Formula; Space group; Case; Method; Remark; Average electron effective mass [m0]
tetragonal Sn3O4; #135; -; GGA-PBEsol; -; 0.30
cubic BaSrTi2O6; #225; -; GGA-PBEsol; -; 0.55
orthorhombic GaAl2AsSb2; #44; -; r²SCAN; -; 0.17
monoclinic Mg3ZnSi4O12; #5; -; GGA-PBEsol; -; 0.49
orthorhombic Al2Sc4InGaN8; #65; -; GGA-PBEsol; -; 0.26
2H-SnS2; P-3m1; sheet, 4 layers; r2SCAN+D3(BJ); -; 0.40
rhombohedral InGaSeTe; #160; -; r2SCAN+D3(BJ); -; 0.12
triclinic TiBrCl3; #1; -; PBE+D3(BJ); doubtful; 4.53